[r²SCAN] HfMoNb2 (F-43m): unit-cell parameter a = 6.613 Å
[r²SCAN] Ca3ZnAl3Ge2 (P-62m): unit-cell parameter a = 7.024 Å, c = 4.380 Å, ρ = 3.655 g cm⁻³, mean nearest-neighbour (NN) spacing = 2.808 Å, shortest interatomic distance = 2.737 Å
[r²SCAN] Co4Rh (P-6m2), Ru-for-Rh substitution (RuRh), 25% Ru doping: unit-cell parameter a = 2.557 Å, c = 20.30 Å, avg. dopant–NN distance (12 neighbors) = 2.569 Å, lattice volume change on a per-atom basis = -0.145 %
[HSE] Y2Sc4O9 (Cm): unit-cell parameter a = 13.52 Å, b-axis lattice constant = 3.279 Å, c = 8.167 Å